Simulation summary

Crystal, Case, Method, Remark, Result
corundum (Al2O3), "V_O center, net spin 0 μB at charge 0 and 1 μB at charge -1", HSE06 + one-dimensional multiphonon theory, "one charge is never the lowest (negative U); from an extrapolated curve; such values missed their lab check badly, and real capture can be far faster", "electron capture cross section by direct multiphonon emission at 300 K for the defect in charge state 0 1.4e-21 cm²; electron capture cross section by direct multiphonon emission at 150 K for the defect in charge state 0 1.8e-24 cm²; electron capture cross section by direct multiphonon emission at 450 K for the defect in charge state 0 3e-20 cm²; electron trapping coefficient at 300 K via direct multiphonon emission, trap charge state 0 prior to capture 2.7e-14 cm³/s; thermal activation energy of σ_n near 300 K, electron capture at q = 0 0.22 eV"
a-InGaZnO4 model prepared by cooling at 270 K/ps, "Ga atom (with a share of the trapped electrons; neighbours O at 1.90, 1.95 and 1.97 Å; nearest metal In at 2.76 Å; 1.08 Å from the defect) at an O vacancy (charge 0; the missing O was bonded to 2 In and 1 Ga; nearest metals Ga at 1.1 Å, In at 2.0 Å, In at 3.0 Å, Zn at 3.2 Å and In at 3.6 Å)", HSE06 ΔSCF on r2SCAN geometries, not checked against measurements; a learned potential made the glass; includes a lasting rearrangement of the glass, Ga 2p BE shift vs. mean Ga BE of the defect-free film -0.61 eV